First-principles data

Within r²SCAN+rVV10, the monoclinic Sr3Au2In7(100) surface in #12 (10.0 Å film) is found to have a computed energy gap of 0.00 eV. Within DFT-HSE06, trigonal InB2P2As in #156 (remark: doubtful) is found to have a computed energy gap of 0.23 eV. orthorhombic TaPtSe5 in #63 was studied in N12-SX, where its computed energy gap equals 0.00 eV. In the lab, bulk TeI (β, C2/m) shows a band gap of 0.78 eV (single crystal, thermal gap from conductivity, electrical conductivity vs temperature). A sheet of beta-TeI in C2/m (1 layer) was studied in HSE06+D3(BJ), where its computed energy gap equals 1.74 eV.